{"compound": "SnSi2CGe2", "space_group": "Imm2", "system": "+1.5% shear strain between [001] and [100]", "method": "WC", "density of states N(E) averaged over approximately E_F ± 0.2 eV [states/eV per atom]": 0.223, "strain energy [meV atom⁻¹]": 0.552, "σ_shear [GPa]": 0.634}
{"compound": "scheelite-type MoCaO4", "system": "-1% equibiaxial strain in (001)", "method": "DFT (PBEsol)", "strain energy [meV atom⁻¹]": 1.399, "average of the two in-plane principal stresses (tension taken as positive) [GPa]": -1.813}
{"compound": "AlIn2Sb3", "space_group": "P3m1", "method": "PW91", "theoretical bandgap energy [eV]": 0.00}
{"compound": "GeSi4C5", "space_group": "P3m1", "method": "DFT (PBEsol)", "formation energy per atom [eV atom⁻¹]": -0.13}